{"compound": "amorphous Ta2O5 with 4.7 OH/nm²", "system": "reaction MoCl5 → MoCl4* + Cl* at a full inhibitor layer of butanethiol (bound by BuSH + OH* → C4H9S* + H2O; 3.1 per nm²), 1.27 nm² of surface per supercell", "method": "HSE06-D3(BJ)//r²SCAN+rVV10", "remark": "not checked against measurements; one patch of a glass that a learned potential made; other bonds change too; the slab has a lower form", "reaction energy to the adsorbed products, relative to the separated reactants [eV]": -1.50}
{"compound": "AlHI2 on the Al-terminated (001) surface of θ-phase CuAl2", "method": "detailed balance with unit sticking on rev-vdW-DF2", "remark": "this method missed its lab check on binding energies", "base-10 logarithm of the desorption rate constant in s⁻¹ at 200 °C": -3.4, "base-10 logarithm of the desorption rate constant in s⁻¹ at 300 °C": 0.2, "base-10 logarithm of the desorption rate constant in s⁻¹ at 400 °C": 2.7}